DFT results

When a neutral In vacancy defect (Vac_In) (next to 4 Te) in AgIn2Te3I (P1) (28-atom supercell, elemental reference states) is calculated with PBEsol, the formation energy is 2.52 eV.
When a neutral Sr vacancy (next to 4 As, 2 P and 8 Pd) in Sr2Pd3AsP2 (Immm) (32-atom cell, from the pure elements) is calculated with r2SCAN, the formation energy is 4.11 eV.
We ran r2SCAN on a neutral C interstitial in TaRu3Si2 (P4/mmm) (24-atom cell, from the pure elements) and found that its formation energy is -0.58 eV.
We ran PET-OMat-S (machine-learned potential) on a neutral Te vacancy defect (Vac_Te) (site 1 of 2) in Sc4BiTe2Se (P2/m) (32-atom supercell, elemental reference states) and found that its formation energy is 3.27 eV.
We ran PET-MAD-S 1.6+D3(BJ) (machine-learned potential) on a neutral Te vacancy defect (Vac_Te) in Ca4Te3Se (Pm-3m) (32-atom supercell, elemental reference states) and found that its formation energy is 4.62 eV.
We ran rMS-RPBEl on a neutral Ga-on-Pt antisite defect (Ga_Pt) (next to 4 Hf and 8 Pt) in HfPt6Ga intermetallic (P4/mmm) (32-atom supercell, elemental reference states) (remark: doubtful: it includes the strain energy of another functional's geometry) and found that its formation energy is 0.27 eV.
When neutral interstitial Ge (Ge_i) in Ge7Si3C4 (Cm) (42-atom supercell, elemental reference states) is calculated with r2SCAN, the formation energy is 2.29 eV.
We ran WC on a neutral Sc vacancy defect (Vac_Sc) in ScMn2Al5 intermetallic (I4/mmm) (32-atom supercell, elemental reference states) (remark: doubtful: it includes the strain energy of another functional's geometry) and found that its formation energy is 2.88 eV.
We ran r2SCAN+D3(BJ) on a neutral V vacancy in TiVInC (P-3m1) (32-atom cell, from the pure elements) and found that its formation energy is 3.10 eV.
We ran BLYP on a neutral Zn-on-Rh antisite defect (Zn_Rh) in La2Rh3Zn intermetallic (R-3m) (24-atom supercell, elemental reference states) (remark: doubtful: it includes the strain energy of another functional's geometry) and found that its formation energy is 0.97 eV.
We ran r2SCAN on a neutral Ta vacancy defect (Vac_Ta) in TaMoIr2Co4 intermetallic (Amm2) (32-atom supercell, elemental reference states) and found that its formation energy is 3.58 eV.
We ran MACE-MPA-0 (machine-learned potential) on a neutral Ni vacancy defect (Vac_Ni) (next to 8 Cu and 4 Ni) in Ni3Cu4 intermetallic (I4/mmm) (35-atom cell, Ni-rich growth conditions) and found that its formation energy is 1.19 eV.
When a neutral Al-on-As antisite defect (Al_As) (next to 4 Al) in GaAl5P4As2 (P3m1) (36-atom supercell, elemental reference states) is calculated with BEEF-vdW (remark: doubtful: it includes the strain energy of another functional's geometry), the formation energy is 3.72 eV.
When a neutral F vacancy defect (Vac_F) in LiCoSO4F (P-1) (32-atom supercell, elemental reference states) is calculated with PBEsol, the formation energy is 4.51 eV.
When a neutral Zr vacancy defect (Vac_Zr) (11-fold site) in Zr6Al2P (zirconium aluminum phosphide) (P-62m) (27-atom supercell, elemental reference states) is calculated with PBEsol, the formation energy is 3.17 eV.
When a neutral Hg-on-Cd antisite (site 1 of 2) in Cd3HgSe4 (Pmc21) (32-atom cell, from the pure elements) is calculated with PBEsol, the formation energy is 0.74 eV.
When a neutral N vacancy defect (Vac_N) (site 2 of 3) in In3Al2N5 (indium aluminum nitride) (I-4m2) (50-atom supercell, elemental reference states) is calculated with PET-OMat-S (machine-learned potential), the formation energy is 1.99 eV.
We ran r2SCAN+D3(BJ) on a neutral Ca vacancy defect (Vac_Ca) in CaCuAs (calcium copper arsenide) (P-6m2) (24-atom supercell, elemental reference states) and found that its formation energy is 3.73 eV.
When a neutral Te vacancy (site 1 of 4) in Ti2WMoTe8 (P-6m2) (48-atom cell, from the pure elements) is calculated with rVV10, the formation energy is 0.97 eV.
When a neutral Zn-on-Nb antisite defect (Zn_Nb) (site 2 of 5) in Nb14WZn intermetallic (P4/mmm) (32-atom supercell, elemental reference states) is calculated with r2SCAN, the formation energy is -0.16 eV.
We ran PET-MAD-S 1.6 (machine-learned potential) on a neutral Ag-on-Au antisite defect (Ag_Au) in Pd6AuAg intermetallic (P4/mmm) (32-atom supercell, elemental reference states) and found that its formation energy is 0.08 eV.
When a neutral Sn vacancy (next to 3 S and 3 Se) in TaSn2S4Se2 (P1) (36-atom cell, from the pure elements) is calculated with LDA (remark: doubtful: it includes the strain energy of another functional's geometry), the formation energy is 3.04 eV.
When a neutral Sn interstitial in CaLaInSn (F-43m) (32-atom cell, from the pure elements) is calculated with PBEsol (remark: doubtful), the formation energy is 1.15 eV.
We ran HSE06 on a neutral Sc-on-Ga antisite defect (Sc_Ga) in ScPdGa intermetallic (P-6m2) (36-atom supercell, elemental reference states) (remark: doubtful: it includes the strain energy of another functional's geometry) and found that its formation energy is 1.30 eV.
We ran HSE06 on a neutral Fe vacancy defect (Vac_Fe) in FeCo3Al2 intermetallic (P4/mmm) (24-atom supercell, elemental reference states) (remark: doubtful: it includes the strain energy of another functional's geometry) and found that its formation energy is 4.36 eV.
When a neutral Ta vacancy defect (Vac_Ta) (5-fold site) in Sc2Ta3C4 (scandium tantalum carbide) (C2/m) (27-atom supercell, elemental reference states) is calculated with r2SCAN, the formation energy is 5.48 eV.
When a neutral In interstitial in InBi4Se7 (P-3m1) (36-atom cell, from the pure elements) is calculated with r2SCAN+SOC (remark: doubtful: it includes the strain energy of another functional's geometry), the formation energy is 0.54 eV.
When a neutral In vacancy defect (Vac_In) (4-fold site) in CdZnIn4O8 (cadmium zinc indium oxide) (R3m) (28-atom supercell, elemental reference states) is calculated with PBEsol, the formation energy is 7.67 eV.
When neutral interstitial H (H_i) in Fr3As (francium arsenide) (P63/mmc) (24-atom supercell, elemental reference states) is calculated with r2SCAN+D4, the formation energy is 0.11 eV.
We ran PBEsol on a neutral Ba vacancy defect (Vac_Ba) in Ba3ZnO4 (barium zinc oxide) (R-3c) (32-atom supercell, elemental reference states) and found that its formation energy is 6.69 eV.
We ran PET-MAD-S 1.6 (machine-learned potential) on a neutral W vacancy (next to 2 Se and 4 Te) in WMoSeTe3 (Pmm2) (24-atom cell, from the pure elements) (remark: doubtful: it includes the strain energy of another functional's geometry) and found that its formation energy is 2.67 eV.
When neutral interstitial Ge (Ge_i) in Sn6Ge9Si (Cm) (32-atom supercell, elemental reference states) is calculated with SevenNet-0 (machine-learned potential), the formation energy is 1.11 eV.